Calculated properties

crystal  case  theory  remark  electronic reaction energy [eV]  reaction free energy with each gas at 1 bar (200 °C) [eV]  reaction free energy with each gas at 1 bar (300 °C) [eV]  reaction free energy with each gas at 1 bar (400 °C) [eV]
the reaction Ru(CH2CHCH2)2(cod)(g) + 39/2 O2(g) → Ru(s) + 14 CO2(g) + 11 H2O(g)  cod: 1,5-cyclooctadiene  r2SCAN+rVV10//rev-vdW-DF2  this method missed its lab check, putting depositions too far uphill  -80.57  -83.24  -83.88  -84.54
reaction 5 Ni(acac)2(g) + 13 Al(C2H5)3(g) → Ni5Al3(s) + 10 Al(C2H5)2(acac)(g) + 19 C2H4(g) + 19/2 H2(g)  acac: acetylacetonate  rev-vdW-DF2  this method missed its lab check, putting depositions too far uphill  -10.47  -24.82  -27.30  -29.75
reaction Ir(cod)Cp(g) + 5/11 (CH3)3CNH2(g) → Ir(s) + 1.795 cod(g) + 5/11 HCN(g)  cod: 1,5-cyclooctadiene  r2SCAN+rVV10//rev-vdW-DF2  this method missed its lab check, putting depositions too far uphill  0.79  0.07  -0.07  -0.22
the reaction W(C6H6)2(g) + 2 SiH4(g) → WSi2(s) + 2 C6H6(g) + 4 H2(g)  -  RPBE//rev-vdW-DF2  this method missed its lab check, putting depositions too far uphill  -3.83  -5.57  -5.91  -6.26
the reaction MoOF4(g) + 3 CO(g) → Mo(s) + 2 CF2O(g) + CO2(g)  -  r2SCAN+rVV10//rev-vdW-DF2  this method missed its lab check, putting depositions too far uphill  0.36  1.44  1.63  1.82
the reaction 5 Al(C2H5)3(g) + 2 Ni(CH2CHCH2)2(g) → Ni2Al3(s) + 2 Al(CH2CHCH2)(C2H5)2(g) + 11 C2H4(g) + 3 C2H2(g) + 15/2 H2(g)  -  r2SCAN+rVV10//rev-vdW-DF2  this method missed its lab check, putting depositions too far uphill  13.39  1.08  -1.05  -3.18
reaction TiBr4(g) + SiCl4(g) + 4 H2(g) → TiSi(s) + 4 HBr(g) + 4 HCl(g)  -  optB88-vdW//rev-vdW-DF2  this method missed its lab check, putting depositions too far uphill  6.83  5.30  4.99  4.69
reaction CoH(PF3)4(g) + 3 SiH2Cl2(g) → CoSi(s) + 2 SiHCl3(g) + 4 PF3(g) + 5/2 H2(g)  -  r2SCAN+rVV10//rev-vdW-DF2  this method missed its lab check, putting depositions too far uphill  1.56  -1.75  -2.36  -2.97
reaction Ti(N(CH3)2)3Cp(g) + 2 [AlCl3]2(g) + 13/2 H2(g) → Al3Ti(s) + AlHCl2(g) + 3 CH3NCH2(g) + 5/2 C2H4(g) + 10 HCl(g)  -  RPBE//rev-vdW-DF2  this method missed its lab check, putting depositions too far uphill  14.40  8.60  7.45  6.32
reaction 4 Ti(CH3)Cl3(g) + 5/2 [AlH(CH3)2]2(g) → TiAl2(s) + 3 TiCl4(g) + 3 Al(CH3)3(g) + 5 CH4(g)  -  rev-vdW-DF2  this method missed its lab check, putting depositions too far uphill  -3.05  -5.05  -5.52  -5.98
reaction IrH(PF3)4(g) + SiH2Cl2(g) → IrSi(s) + 4 PF3(g) + 1/2 H2(g) + 2 HCl(g)  -  RPBE//rev-vdW-DF2  this method missed its lab check, putting depositions too far uphill  1.82  -1.67  -2.32  -2.97
reaction Ti(N(CH3)2)4(g) + 2 SiH3N(CH3)2(g) → TiSi2(s) + 6 CH3NCH2(g) + 6 H2(g)  -  optB88-vdW//rev-vdW-DF2  this method missed its lab check, putting depositions too far uphill  7.99  1.20  0.03  -1.16
reaction Ni(acac)2(g) + 4 SiH2I2(g) → NiSi2(s) + 2 CH3C(O)CHCCH2(g) + 2 SiI2(g) + H2(g) + 2 H2O(g) + 4 HI(g)  acac: acetylacetonate  optB88-vdW//rev-vdW-DF2  this method missed its lab check, putting depositions too far uphill  7.61  2.85  1.95  1.04
reaction Rh(acac)3(g) + 57/4 O2(g) → Rh(s) + 9 CO2(g) + 6 CO(g) + 21/2 H2O(g)  acac: acetylacetonate  rev-vdW-DF2  this method missed its lab check, putting depositions too far uphill  -51.48  -59.01  -60.52  -62.03
the reaction Co(tmeda)Cl2(g) + 3/2 Si2H6(g) → CoSi2(s) + tmeda(g) + SiCl2(g) + 9/2 H2(g)  tmeda: tetramethylethylenediamine  rev-vdW-DF2  this method missed its lab check, putting depositions too far uphill  -1.56  -3.97  -4.40  -4.85
reaction 2 CoCp2(g) + 5 Al(CH3)3(g) + 35/2 H2(g) → Co2Al5(s) + 10 C2H4(g) + 15 CH4(g)  -  RPBE//rev-vdW-DF2  this method missed its lab check, putting depositions too far uphill  -16.45  -13.84  -13.86  -13.79
reaction 3/2 TiSi(s) + SiH3Cl(g) → 5/4 TiSi2(s) + 1/4 TiCl4(g) + 3/2 H2(g)  -  r2SCAN+rVV10//rev-vdW-DF2  this method missed its lab check, putting depositions too far uphill  -0.27  -0.65  -0.72  -0.79
MoO2Cl2(g) + 2 SiCl4(g) + 7 H2(g) → MoSi2(s) + 10 HCl(g) + 2 H2O(g)  -  rev-vdW-DF2  this method missed its lab check, putting depositions too far uphill  5.01  3.69  3.33  2.99
reaction 2 NiCp2(g) + SiHCl3(g) + 3 H2(g) → Ni2Si(s) + 4 CpH(g) + 3 HCl(g)  -  rev-vdW-DF2  this method missed its lab check, putting depositions too far uphill  -1.23  -1.88  -2.07  -2.24
the reaction 2 WO2Cl2(g) → W(s) + WOCl4(g) + 3/2 O2(g)  -  optB88-vdW//rev-vdW-DF2  this method missed its lab check, putting depositions too far uphill  7.74  7.52  7.48  7.43
reaction 3 Rh(C2H4)2Cp(g) + 4 SiH4(g) → Rh3Si4(s) + 3 CpH(g) + 6 C2H4(g) + 13/2 H2(g)  -  RPBE//rev-vdW-DF2  this method missed its lab check, putting depositions too far uphill  -4.84  -10.56  -11.68  -12.80
reaction NiCp2(g) + SiH4(g) → NiSi(s) + 2 CpH(g) + H2(g)  -  rev-vdW-DF2  this method missed its lab check, putting depositions too far uphill  -2.12  -2.62  -2.74  -2.86
reaction 3 Ir(C2H4)2Cp(g) + 10 SiH3Cl(g) → Ir3Si5(s) + 3 CpH(g) + 5 SiCl2(g) + 6 C2H4(g) + 27/2 H2(g)  -  RPBE//rev-vdW-DF2  this method missed its lab check, putting depositions too far uphill  0.58  -9.21  -11.06  -12.92
reaction Ta(CH3O)5(g) + 2 SiH3N(CH3)2(g) → TaSi2(s) + 2 CH3NCH2(g) + 5 CO(g) + 23/2 H2(g)  -  rev-vdW-DF2  this method missed its lab check, putting depositions too far uphill  12.93  1.19  -0.77  -2.74